Calculated properties

[DFT-HSE06] Al1 N1, pair made of a Ti atom occupying an Al lattice site and an Y atom occupying an Al lattice site, charge 0, spin 1/2, about Cs symmetry, nucleus: Al with 4 N at 1.87 to 1.90 Å, 3.17 Å from the atom with the most spin, mean of 2 alike (remark: the isotropic part lacks core polarization): smallest-magnitude principal value of the ²⁷Al hyperfine tensor = 12.6 MHz, intermediate-magnitude principal value of the ²⁷Al hyperfine tensor = 13.0 MHz, aluminum-27 A-tensor principal value with the largest magnitude = 16.3 MHz
[DFT-HSE06] theta-Al2O3, pair made of a N atom occupying an O lattice site and an Al monovacancy, charge +3, spin 1/2, on the Al site with 4 O at a mean 1.77 Å and the O site with 3 Al at a mean 1.83 Å, about Cs symmetry, nucleus: Al with 6 O at 1.82 to 2.17 Å, 3.08 Å from the atom with the most spin (remark: the isotropic part lacks core polarization): smallest-magnitude principal value of the ²⁷Al hyperfine tensor = 3.51 MHz, intermediate-magnitude principal value of the ²⁷Al hyperfine tensor = 3.66 MHz, aluminum-27 A-tensor principal value with the largest magnitude = 6.91 MHz